r2SCAN predicts that neutral antisite Al on the Mo sublattice (site 3 of 3) in Mo3Cu4Al4 (Cm, #8) (supercell size: 33 atoms) has a maximum host-atom displacement of 0.196 Å.
r2SCAN predicts that a neutral Rb interstitial in RbScTe2 (R3m) (28-atom cell) has a maximum host-atom displacement of 0.577 Å.
r2SCAN gives neutral O at an interstitial site in In6Ga2N5As3 (P3m1, #156) (supercell size: 48 atoms) a maximum host-atom displacement of 2.210 Å.
r2SCAN predicts that a neutral Nb vacancy (site 2 of 3) in Nb5W2 (I4/mmm, #139) (supercell size: 35 atoms) has a maximum host-atom displacement of 0.090 Å.
r2SCAN gives neutral antisite Si on the Sn sublattice (next to 1 C) in Sn2Si4C3Ge3 (Pm, #6) (supercell size: 24 atoms) a maximum host-atom displacement of 0.283 Å.
PBEsol gives neutral F at an interstitial site in In2AlSb3 (Pmmn, #59) (supercell size: 24 atoms) a maximum host-atom displacement of 0.543 Å.
r2SCAN predicts that neutral H at an interstitial site in Sc8C2O (C2/m, #12) (supercell size: 33 atoms) has a maximum host-atom displacement of 0.019 Å.
r2SCAN gives a neutral Hf self-interstitial in MgScHfFe (P4mm, #99) (supercell size: 32 atoms) a maximum host-atom displacement of 2.942 Å.